First-principles data

crystal, system, method, remark, energy cost of releasing the etch product from the surface into the gas phase [eV]
"chlorinated monoclinic HfO2(-111), with 9.2 Cl per nm²", "reaction Hf(NMe2)3* + Cl* → Hf vacancy + HfCl(NMe2)3(g) at a top Hf atom (originally bonded to 4 O and 3 Cl), 1.31 nm² cell", RPBE//r²SCAN+rVV10, not checked against measurements; includes the strain of a crowded layer; may include a rearrangement of the surface, -0.31
five-coordinate site of ScF3(100), "reaction Sc(CO)* + 3 F* → Sc vacancy + ScF3(CO)(g) at a top Sc atom (originally bonded to 5 F), 1.62 nm² cell", ωB97M-V//r²SCAN+rVV10, not checked against measurements; the vacancy's form may be peculiar to r2SCAN+rVV10, 5.55
fluorinated α-Al2O3 (0001) surface with an F coverage of 10.2 nm⁻², "reaction AlI* + 2 F* → Al vacancy + AlF2I(g) at a top Al atom (originally bonded to 3 F and 3 O), in a rebuilt form of the surface, 1.37 nm² cell", HSE06-D3(BJ)//r²SCAN+rVV10, "not checked against measurements; the starting site has a lower form; the surface has many rebuilt forms, and lower ones may exist", 4.75
"fluorinated (111) surface of cubic bixbyite In2O3, 3.4 F atoms/nm²", "reaction In(NMe2)2* + F* → In vacancy + InF(NMe2)2(g) at a top In atom (originally bonded to 3 O and 3 F), 1.78 nm² cell", HSE06-D3(BJ)//r²SCAN+rVV10, not checked against measurements; a state may be metastable, 5.34
LiF(100), "reaction Li(hfac)* → Li vacancy + Li(hfac)(g) at a top Li atom (originally bonded to 5 F), 1.18 nm² cell", ωB97M-V//r²SCAN+rVV10, not checked against measurements, 2.35
δ-ZnCl2(100), "reaction Zn(NMe2)2* → Zn vacancy + Zn(NMe2)2(g) at a top Zn atom (originally bonded to 4 Cl), 1.82 nm² cell", ωB97M-V//r²SCAN+rVV10, not checked against measurements, 3.74
five-coordinate site of GaF3(01-12), "reaction Ga(acac)3* → Ga vacancy + Ga(acac)3(g) at a top Ga atom (originally bonded to 5 F), 2.01 nm² cell", HSE06-D3(BJ)//r²SCAN+rVV10, not checked against measurements; a state may be metastable, 2.87
Ru(0001) with a single adatom, "reaction RuCl2(PMe3)2* → RuCl2(PMe3)2(g) at the added Ru atom (originally bonded to 3 Ru), 1.57 nm² cell", r²SCAN+rVV10, not checked against measurements; a state may be metastable; its electronic state is in doubt, 3.99